Calculated properties

DD-r2SCAN gives the hydrogen-hydrogen pair (H_i–H_i) in monoclinic hafnium(IV) oxide (P2_1/c) (total magnetic moment 1 μB for q = -1 and 0 μB for q = -2, metastable configuration at q = -2) (remark: one charge is never the lowest (negative U); the pair isn't bound at some charges; the host also self-traps holes; such values missed their lab check) a vertical emission energy for recombination of a valence band hole with the defect in charge state -2 of 1.68 eV.
DFT (r2SCAN) gives a Zn atom (bonded to 4 O; 3.75 Å from the defect) at an O vacancy (charge +2; the missing O was bonded to 1 In, 2 Ga and 1 Zn; nearest metals Zn at 2.3 Å, In at 2.6 Å, Ga at 2.8 Å, Ga at 2.9 Å and Ga at 3.1 Å) in amorphous InGaZnO_x (In/Ga/Zn molar ratio 1/3/6) (remark: such values missed their lab check; a learned potential made the glass) an electric quadrupole interaction constant C_Q(⁶⁷Zn) of 42.0 MHz and a quadrupolar asymmetry parameter ηQ of 0.11.